First-principles data

When the (10-10) face of Hf3Sb2S3 in P-62m (18.8 Å slab) is calculated with DFT (PBEsol), the surface energy is 1.29 J/m².

We ran DFT (PBEsol) on the (100) face of TiWO5 in Pmn21 (7.6 Å slab) and found that its surface energy is 0.52 J/m².

When the (100) face of Bi2O2S in I4/mmm (7.6 Å slab) is calculated with DFT (PBEsol), the surface energy is 0.55 J/m².

When the (010) surface of Pd2GeSi in Pmc21 (12.6 Å film) is calculated with DFT-LDA (remark: doubtful: it includes the strain energy of another functional's geometry), the surface energy is 1.93 J/m².

We ran DFT (PBEsol) on the (100) face of theta-Al2O3 in C2/m (11.5 Å slab) and found that its surface energy is 0.76 J/m². As measured, Al2O3 (phase not stated) has a mean surface energy of 0.905 J/m² (polycrystal).

We ran DFT-LDA on the (11-20) face of AlBN2 in P3m1 (5.7 Å slab) (remark: doubtful: it includes the strain energy of another functional's geometry) and found that its surface energy is 1.00 J/m².

When the (100) face of LaSbTe in P4/nmm (10.9 Å slab) is calculated with DFT (PBE) (remark: doubtful: it includes the strain energy of another functional's geometry), the surface energy is 0.77 J/m².

When the (11-20) face of MnSiSb2 in P3m1 (4.0 Å slab) is calculated with DFT (PBEsol), the surface energy is 0.58 J/m².

We ran rVV10 on the (010) face of SnS in Pnma (6.0 Å slab) (remark: doubtful: it includes the strain energy of another functional's geometry) and found that its surface energy is 0.58 J/m².

When the (110) face of tetragonal SiS2 in I-42d (11.7 Å slab) is calculated with PET-MAD-S 1.6 (machine-learned potential), the surface energy is 0.66 J/m².

When the (100) face of alpha-cristobalite-like CO2 (4.0 Å slab) is calculated with DFT-LDA, the surface energy is -0.14 J/m².

We ran PET-OMat-S (machine-learned potential) on the (11-20) face of WC-type NbN (7.3 Å slab) and found that its surface energy is 2.73 J/m².

When the (001) face of Mg2ZnO3 in Immm (18.2 Å slab) is calculated with SevenNet-0+D3(BJ) (machine-learned potential), the surface energy is 2.49 J/m².

We ran r2SCAN meta-GGA on the (010) face of Nb2O5 in Pmmn (6.4 Å slab) and found that its surface energy is 0.82 J/m².

We ran EAM (force field) on the (010) face of TiMo2 in P21/m (4.4 Å slab) and found that its surface energy is 1.89 J/m².

We ran EAM (force field) on the (11-20) face of L11 PtPd in R-3m (6.9 Å slab) and found that its surface energy is 2.21 J/m².

When the (10-10) face of Hf2S in P63/mmc (8.7 Å slab) is calculated with DFT (PBEsol), the surface energy is 2.25 J/m².

We ran DFT (PBEsol) on the (010) surface of Fe3CoNi2 in C2/m (3.6 Å film) (remark: doubtful: it includes the strain energy of another functional's geometry) and found that its surface energy is 3.01 J/m².

When the (010) face of W2MoGe3Si3 in Cm (4.6 Å slab) is calculated with PET-MAD-S 1.6 (machine-learned potential), the surface energy is 1.86 J/m².

When the (100) face of In2AlN3 in Cmc21 (5.1 Å slab) is calculated with SevenNet-l3i5 (machine-learned potential), the surface energy is 1.33 J/m².

When the (001) surface of rutile HfO2 in P42/mnm (8.0 Å film) is calculated with WC (remark: doubtful: it includes the strain energy of another functional's geometry), the surface energy is 2.20 J/m².

We ran PW91 on the (100) surface of Li3PS4 in I-42m (8.3 Å film) (remark: doubtful: it includes the strain energy of another functional's geometry) and found that its surface energy is 0.46 J/m².

When the (10-10) face of SnGe in P63/mmc (14.2 Å slab) is calculated with DFT (PBE) (remark: doubtful), the surface energy is 0.40 J/m².

When the (100) face of Rh2GeSi in Pmn21 (4.8 Å slab) is calculated with DFT (PBE), the surface energy is 1.56 J/m².